First-principles data

With r2SCAN on r2SCAN+rVV10 geometries, we obtain for an isolated slab with 8 metal-atom layers built from bulk ferroelectric Pca21 Hf0.5Zr0.5O2 in the (011) orientation (polar axis c, Hf and Zr in alternate planes, with 1 × (O replaced by N on the positive face and H⁺ added on the negative face) per 37 Å² cell) (remark: not checked against measurements; rough, as the bare film leaves this phase) an energy change from the bare film (per pair of charges put on the faces, taking up NH3 and giving off H2O, negative if favorable) of 2.279 eV.
Calculations on the gas-phase dissociation HfCl(OEt)⁻ → HfCl + OEt⁻ with ωB97M-V//ωB97X-D3(BJ) (remark: not checked against measurements) yield a dissociation energy at 0 K of 4.42 eV.
With r2SCAN-D4/SMD//B3LYP-D4 with no outer waters and a literature proton hydration energy, we obtain for the aqueous equilibrium [Ce(NH2OH)(H2O)7]³⁺ ⇌ [Ce(NH2O)(H2O)6]²⁺ + H2O + H⁺ (ligand, in any protonation state: hydroxylamine) (remark: the same calculation in ωB97M-V/SMD missed its lab check; the method's mean absolute error on like measurements is 4.0 log units; Ce's f orbital was held fixed, which can move it by several kJ/mol) a pKa at 25 °C of 4.4.
With binary-encounter-Bethe (BEB) theory on Hartree-Fock orbitals with an ωB97M-V threshold, we obtain for gaseous Ga(SMe)3 (name: tris(methanethiolato)gallium) (remark: not checked against measurements) a total electron-impact ionization cross section at 10 eV of 0.450 Å², a total electron-impact ionization cross section at 12 eV of 1.93 Å², a total electron-impact ionization cross section at 15 eV of 4.70 Å², a total electron-impact ionization cross section at 20 eV of 9.82 Å², a total electron-impact ionization cross section at 30 eV of 16.6 Å² and a total electron-impact ionization cross section at 50 eV of 21.8 Å².